Simulation summary

| Crystal | Space group | Method | Result |
|---|---|---|---|
| rhombohedral BiSbSnZn | R3m | DFT (LDA) | volume 31 Å3/atom |
| Sc2MoB6 | P6/mmm | DFT-PBEsol | c$_{33}$ 400.3 GPa; c$_{44}$ 244.6 GPa; Poisson's ratio (Hill) 0.135; polycrystalline P-wave velocity 10.48 km s⁻¹; transverse elastic wave velocity in the polycrystal 6.808 km s⁻¹; Debye temperature (elastic) 1062 K |